Computed values

YZnGa3 (I4mm), (100) surface, 10.4 Å film / DFT-LDA / density of electronic states g(E) within roughly 0.2 eV on either side of the Fermi level 0.292 states/eV per atom
CuAu-type CuInS$_2$, manganese at the copper position, 1 in every 8 substituted / r2SCAN+rVV10 (remark: doubtful: the moment doesn't fit the electron count, so bands are partly filled on this k-mesh) / calculated max. energy gap near E$_F$ 0.254 eV / calculated energy separation between the highest filled and lowest empty states 0.000 eV [lab value: undoped CuInS2 (chalcopyrite): band gap = 1.5 eV (direct, rounded value)]
Hf$_2$Zr$_2$S$_5$Te$_3$ (P1), neutral tellurium-site vacancy (site 3 of 3), 24 atoms per supercell, pure elements as reference / PET-MAD-S 1.6 (machine-learned potential) (remark: doubtful: it includes the strain energy of another functional's geometry) / defect formation energy 3.08 eV
CsHg2GaTe4 (I222), (001) surface, 14.1 Å film / PBEsol+D3 / electron affinity (EA) 3.82 eV